Calculated properties

Calculations on an O atom (bonded to 3 In and 1 Zn; 2.44 Å from the defect) at an O vacancy (charge +2; the missing O was bonded to 3 In and 1 Zn; nearest metals In at 2.4 Å, In at 2.6 Å, Zn at 2.6 Å, In at 2.7 Å and In at 3.3 Å) in amorphous phase of In-Ga-Zn-O with 4:1:1 cation stoichiometry with r²SCAN (remark: such values missed their lab check; a learned potential made the glass) yield a quadrupole coupling C_Q of ¹⁷O of 2.29 MHz and a field-gradient asymmetry η of 0.83.

Calculations on an O atom (bonded to 2 In and 1 Ga; 2.50 Å from the defect) at interstitial H (charge -1; as a hydroxyl; nearest metals Zn at 2.4 Å, Ga at 2.4 Å, Zn at 2.7 Å, In at 3.1 Å and In at 3.3 Å) in am-InGaZnO4 with HSE06 on r2SCAN geometries (remark: such values missed their lab check; a learned potential made the glass; metals trap two of the electrons, and in HSE06 such forms are almost never as stable as charge +1; includes a lasting rearrangement of the glass) yield a quadrupole coupling C_Q of ¹⁷O of 4.65 MHz.

With LAK on r2SCAN geometries, we obtain for an O atom (bonded to 1 In and 3 Zn at 1.97 to 2.08 Å) in non-crystalline In-Zn oxide of metal composition In:Zn = 1:3 (melt-quench model no. 4, without defects) (remark: such values missed their lab check; a learned potential made the glass) a quadrupole coupling C_Q of ¹⁷O of -2.00 MHz.

Calculations on an O atom (bonded to 1 Ga and 2 Zn; 2.91 Å from the defect) at an O vacancy (charge +2; the missing O was bonded to 1 In and 3 Ga; nearest metals Ga at 2.2 Å, In at 2.3 Å, Ga at 2.5 Å, Ga at 2.6 Å and Ga at 3.0 Å) in amorphous phase of In-Ga-Zn-O with 1:3:2 cation stoichiometry with HSE06 on r2SCAN geometries (remark: such values missed their lab check; a learned potential made the glass; the sign means little, as η is near 1) yield a quadrupole coupling C_Q of ¹⁷O of 4.46 MHz.

Calculations on an O atom (bonded to 1 In, 2 Ga and 1 Zn; 2.94 Å from the defect) at an O vacancy holding one H (charge -1; as H on metal; the missing O was bonded to 2 In, 1 Ga and 1 Zn; nearest metals Ga at 1.9 Å, Zn at 1.9 Å, In at 2.1 Å, In at 2.3 Å and In at 3.7 Å) in amorphous phase of In-Ga-Zn-O with 3:1:2 cation stoichiometry with HSE06 on r2SCAN geometries (remark: such values missed their lab check; a learned potential made the glass; metals trap two of the electrons, and in HSE06 such forms are almost never as stable as charge +1; the sign means little, as η is near 1) yield a quadrupole coupling C_Q of ¹⁷O of -2.45 MHz.

Calculations on an O atom (bonded to 3 Ga; 3.08 Å from the defect) at an O vacancy (charge +2; the missing O was bonded to 1 In and 2 Ga; nearest metals Ga at 1.8 Å, Ga at 2.2 Å, In at 2.7 Å, Ga at 3.5 Å and Ga at 3.5 Å) in non-crystalline In-Ga oxide of metal composition In:Ga = 1:2 with HSE06 on r2SCAN geometries (remark: such values missed their lab check; a learned potential made the glass; includes a lasting rearrangement of the glass) yield a quadrupole coupling C_Q of ¹⁷O of 4.97 MHz.

With LAK on r2SCAN geometries, we obtain for an O atom (bonded to 1 In and 3 Zn; to 3 Zn without the defect; 3.99 Å from the defect) at an O vacancy (charge +2; the missing O was bonded to 1 In, 1 Ga and 2 Zn; nearest metals Ga at 2.0 Å, Zn at 2.1 Å, Zn at 2.6 Å, In at 2.7 Å and Zn at 3.2 Å) in amorphous In-Ga-Zn oxide (In:Ga:Zn = 1:1:4) (remark: such values missed their lab check; a learned potential made the glass; includes a lasting rearrangement of the glass; the sign means little, as η is near 1) a quadrupole coupling C_Q of ¹⁷O of 1.88 MHz.

With HSE06 on r2SCAN geometries, we obtain for an O atom (bonded to 3 Ga; 3.47 Å from the defect) at an O vacancy (charge 0; the missing O was bonded to 3 Ga; nearest metals Ga at 1.6 Å, Ga at 1.6 Å, Ga at 3.0 Å, Ga at 3.1 Å and Ga at 3.8 Å) in am-Ga2O3 (remark: such values missed their lab check; a learned potential made the glass; the sign means little, as η is near 1) a quadrupole coupling C_Q of ¹⁷O of 5.54 MHz.